Computed values

According to hybrid DFT (HSE06), the phosphorus–magnesium complex (P_Si–Mg_Si) in 4H-SiC (4H polytype, charge 0, spin 1/2, on the quasi-cubic site of Si and the quasi-cubic site of Si, about C1 symmetry, nucleus: Si with 4 C at 1.85 to 1.89 Å, 1.85 Å from the atom with the most spin) (remark: the isotropic part lacks core polarization) has a ²⁹Si HFC Axx (principal value of smallest magnitude) of 28.6 MHz, a ²⁹Si A-tensor principal component of second-largest magnitude of 28.8 MHz and a ²⁹Si HF tensor principal value Aii (largest in magnitude) of 30.1 MHz.